Computed values

Calculations on the reaction SiMe2(nOct)(NMe2) → SiMe2(nOct)* + NMe2* (SiMe2(nOct)(NMe2) = (dimethylamino)dimethyl(octyl)silane) on amorphous HfO2 with 6.7 OH per nm² (2.39 nm² cell) with r2SCAN+rVV10 (remark: one patch of a glass that a learned potential made; other bonds change too) yield an interatomic distance across the newly formed Si–O bond in the relaxed product of 1.68 Å and an interatomic distance across the newly formed N–Hf bond in the relaxed product of 2.14 Å.